{"compound": "titanium diselenide", "space_group": "R3̄m, no. 166", "system": "nanosheet, N = 2 layers", "method": "r²SCAN+D3(BJ)", "cleavage energy [J m-2]": 0.40}
{"compound": "FeC₆Sn₂N₆", "space_group": "P3̄, no. 147", "system": "nanosheet, N = 2 layers", "method": "rVV10", "cleavage energy [J m-2]": 0.57}
{"compound": "HfZr₂S₃Se₃", "space_group": "Cm, no. 8", "system": "nanosheet, N = 2 layers", "method": "r²SCAN+D3(BJ)", "cleavage energy [J m-2]": 0.35}
{"compound": "CrPd2O6", "space_group": "C2/m", "system": "sheet, 1 layer", "method": "rVV10", "cleavage energy [J m-2]": 0.44}
{"compound": "Ge₂Te₃", "space_group": "P3̄1m, no. 162", "system": "nanosheet, N = 4 layers", "method": "rVV10", "cleavage energy [J m-2]": 0.46}
{"compound": "HfSbS₄", "space_group": "C2/m, no. 12", "system": "nanosheet, 1 layer thick", "method": "rVV10", "cleavage energy [J m-2]": 0.35}
{"compound": "orthorhombic thallium(I) bromide", "system": "nanosheet, 1 layer thick", "method": "r²SCAN+rVV10", "cleavage energy [J m-2]": 0.36}
{"compound": "CdCl2-type nickel dioxide", "system": "nanosheet, 1 layer thick", "method": "HSE06+D3", "cleavage energy [J m-2]": 0.27}
{"compound": "tolbachite (copper(II) chloride)", "system": "nanosheet, N = 3 layers", "method": "rev-vdW-DF2", "cleavage energy [J m-2]": 0.22}
{"compound": "LiO₂Cl", "space_group": "P4₂/ncm, no. 138", "system": "nanosheet, N = 2 layers", "method": "r²SCAN+D3(BJ)", "cleavage energy [J m-2]": 0.35}
{"compound": "gray arsenic", "space_group": "R3̄m, no. 166", "system": "nanosheet, N = 3 layers", "method": "r²SCAN+D4", "cleavage energy [J m-2]": 0.42}
{"compound": "AuSb₂S₂", "space_group": "P2₁/m, no. 11", "system": "nanosheet, 1 layer thick", "method": "r²SCAN+rVV10", "cleavage energy [J m-2]": 0.81}
{"compound": "HfSn2PtSe8", "space_group": "Cm", "system": "sheet, 2 layers", "method": "PET-OMAD-S+D3(BJ) (machine-learned potential)", "cleavage energy [J m-2]": 0.66}
{"compound": "uranyl fluoride", "space_group": "R3̄m, no. 166", "system": "nanosheet, 1 layer thick", "method": "rVV10", "cleavage energy [J m-2]": 0.24}
{"compound": "HfP₂O₆F₂", "space_group": "P3̄m1, no. 164", "system": "nanosheet, 1 layer thick", "method": "HSE06+D3", "cleavage energy [J m-2]": 0.20}
{"compound": "CdAt2", "space_group": "R-3m", "system": "sheet, 4 layers", "method": "r²SCAN+rVV10", "cleavage energy [J m-2]": 0.24}
{"compound": "SnSSe", "space_group": "C2/m, no. 12", "system": "nanosheet, N = 2 layers", "method": "HSE06+D3", "cleavage energy [J m-2]": 0.22}
{"compound": "ordered Sn₀.₅Ge₀.₅Bi₂Se₄", "space_group": "Cm, no. 8", "system": "nanosheet, N = 2 layers", "method": "r²SCAN+D3(BJ)", "cleavage energy [J m-2]": 0.35}
{"compound": "ordered Sn₀.₅Ge₀.₅S₀.₅Se₀.₅", "space_group": "P2₁/m, no. 11", "system": "nanosheet, 1 layer thick", "method": "r²SCAN+rVV10", "cleavage energy [J m-2]": 0.45}
{"compound": "ordered Sn₀.₈Ge₀.₂S₀.₈Se₁.₂", "space_group": "Cm, no. 8", "system": "nanosheet, 1 layer thick", "method": "r²SCAN+D3(BJ)", "cleavage energy [J m-2]": 0.30}
{"compound": "CrPO₅", "space_group": "P4/n, no. 85", "system": "nanosheet, 1 layer thick", "method": "r²SCAN+rVV10", "cleavage energy [J m-2]": 0.41}
{"compound": "Sn₃S₅Se", "space_group": "P31m, no. 157", "system": "nanosheet, N = 2 layers", "method": "LDA", "cleavage energy [J m-2]": 0.22}
{"compound": "Na₂TcI₆", "space_group": "R3̄, no. 148", "system": "nanosheet, 1 layer thick", "method": "vdW-DF3-opt1", "cleavage energy [J m-2]": 0.29}
{"compound": "ordered Mg₀.₅Zn₀.₅Sn₂O₃", "space_group": "Cm, no. 8", "system": "nanosheet, 1 layer thick", "method": "rVV10", "cleavage energy [J m-2]": 0.37}